Computed values

Formula & Space group & Case & Functional & Result \\
\hline
zinc-blende AsIn & F$\bar{4}$3m & potassium-on-indium substitution & r2SCAN+rVV10 & d$_{NN}$(K–As) at q = 0 3.00 Å; off-center displacement of K (charge state 0) 1.47 Å \\
zinc-blende GaAs & F-43m & K on Ga's site & DD-RSH-CAM & d$_{NN}$(K–As) at q = 0 2.85 Å; off-center displacement of K (charge state 0) 1.34 Å; d$_{NN}$(K–As) at q = -1 2.78 Å; off-center displacement of K (charge state -1) 1.22 Å; d$_{NN}$(K–As) at q = -2 2.80 Å; off-center displacement of K (charge state -2) 1.12 Å \\